Simulation summary

## aqueous-phase silicon–oxygen bond cleavage by HF2⁻ in hydrogen silsesquioxane modeled as the SiH(OSiH3)2–OSiH3 cluster, with 3 extra explicit water molecules and 1 M etchant, via an associative route
ωB97M-V/SMD//B3LYP-D4 results
remark: this method missed its lab check; the change with temperature is unreliable
maximum Gibbs energy rise from the reactants or any minimum to a later transition state at 80 °C: 63.0 kJ/mol
log₁₀(k_TST/s⁻¹) per bond (80 °C, [etchant] = 1 M): 3.6

## HF2⁻ attack on a SnF3-OSn(OH)3 cluster representing SnO2 with Sn–O bond rupture in aqueous medium, 3 added explicit waters, c(etchant) = 1 mol/L, via initial addition of the new group to the metal
ωB97M-V/SMD//B3LYP-D4 results
remark: this method missed its lab check; the change with temperature is unreliable; the metal has fewer neighbors than in many solids, so may react far more easily than its film; the metal may hold too few waters; ωB97M-V's barriers on metals are below measured ones; forms with a further bridge, which can be much lower, were left out
maximum Gibbs energy rise from the reactants or any minimum to a later transition state at 80 °C: 82.0 kJ/mol
log₁₀(k_TST/s⁻¹) per bond (80 °C, [etchant] = 1 M): 0.7